Computed values

| Compound | System | Functional | Remark | Ge 2p core-level shift relative to the same atom in the defect-free structure [eV] |
|---|---|---|---|---|
| pseudomorphic Si0.5Ge0.5 on Si(001) | Ge atom (bonded to 2 Ge at 2.46 Å and 1 Si at 2.46 Å; 2.0 Å from the defect's centre; 6.5 Å into the Si0.5Ge0.5 from the interface) at a Ge vacancy (charge -1; spin moment 1 μB; 7.8 Å into the Si0.5Ge0.5 from the interface) in a stack | HSE06 ΔSCF | atoms' shifts narrowly missed their lab check; one small model of the interface; the mean of any spin-split line | -0.76 |